According to r²SCAN+U, RbCoVF6 [C2/c, No. 15] has a field gradient Vzz (Rb) of -0.88 ×10²¹ V/m², a field gradient's asymmetry (Rb) of 0.19, a quadrupole coupling size (Rb) of 2.83 MHz, a highest NQR line (Rb) of 1.42 MHz, a field gradient Vzz (Co) of 9.41 ×10²¹ V/m² and a field gradient's asymmetry (Co) of 0.48.

At the r2SCAN meta-GGA level, K3Ba2RuO6 [C2/m, No. 12] shows a Neel temperature of 13 K, a mean field temperature of 18 K, a Curie Weiss temperature of -25 K, a magnon bandwidth of 4.0 meV, a fastest magnon speed of 2.7 km/s and a slowest magnon speed of 0.83 km/s.

According to r²SCAN+rVV10, La3IrBr3 [I4132] has a shear modulus of 8.1 GPa, a Young's modulus of 22.5 GPa, a Poisson ratio of 0.39, a density of 6.33 g/cm³, a hydrostatic bulk modulus of 32.6 GPa and a universal anisotropy index of 1.4.

At the r2SCAN meta-GGA level, Ba2RhGa3 [P6_3/mmc, No. 194] shows an electrons per atom (filled shells, Ga 4p) of 2.4 and a band centre from the Fermi level (filled shells, Ga 4p) of -2.29 eV.

According to r²SCAN+rVV10, C3H6P2O3 [Pmn2_1, No. 31] has a mean Bader charge (C) of -0.13 e, a mean Bader charge (H) of 0.08 e, a mean Bader charge (P) of 1.97 e and a mean Bader charge (O) of -1.34 e.

According to r²SCAN+rVV10, BaTeSe [Amm2] has a volume of 33.8 Å³/atom.

According to r²SCAN+rVV10, Bi2Te [I4_1/amd, No. 141] has a plasma frequency of 4.15 eV, a rms Fermi velocity of 8.68 ×10⁵ m/s, a resistivity times mean free path of 26.8 ×10⁻¹⁶ Ω m², a lowest plasma frequency of 3.89 eV, a highest plasma frequency of 4.27 eV and a resistivity times mean free path along best axis of 25.6 ×10⁻¹⁶ Ω m².

According to r²SCAN+rVV10, Y2PCl2 [P-3m1, No. 164] has a mean Bader charge (Y) of 1.84 e, a mean Bader charge (P) of -2.07 e and a mean Bader charge (Cl) of -0.81 e.

At the r²SCAN+rVV10 level, La6SbAs2P3 [C2/m, No. 12] shows an electrons per atom (filled shells, La 5d) of 1.9, an electrons per atom (filled shells, La 4f) of 0.2, a band centre from the Fermi level (filled shells, La 4f) of -1.20 eV, an electrons per atom (filled shells, Sb 5s) of 1.5, a band centre from the Fermi level (filled shells, Sb 5s) of -8.20 eV and an electrons per atom (filled shells, Sb 5p) of 3.8.

According to r²SCAN+U shifted to the HSE06 gap, α-Co2P2O7 has a refractive index at long wavelengths of 1.71, an electronic permittivity of 2.94, a refractive index at 589 nm of 1.73, a birefringence at long wavelengths of 0.049, a birefringence at 589 nm of 0.053 and a Abbe number of 58.

According to r2SCAN meta-GGA, Mg2PtAl6 [P-3m1, No. 164] has a volume of 17.7 Å³/atom.

At the r2SCAN meta-GGA level, Rb2KDyF6 [P21/c] shows a volume of 19.7 Å³/atom.